DFT results

compound, theory, remark, migration barrier of the Ti_Cu–V_Cu complex in the [1-10] direction [eV], migration barrier of the Ti_Cu–V_Cu complex in the [11-1] direction [eV], activation energy for migration of the Ti interstitial or interstitialcy along [1-10] [eV], activation energy for migration of the Ti interstitial or interstitialcy along [11-1] [eV]
Ti diffusion along the fcc Cu Σ3[1-10](112) STGB, RPBE, the same calculation in r2SCAN missed its lab check, 0.46, 0.83, 0.63, 0.81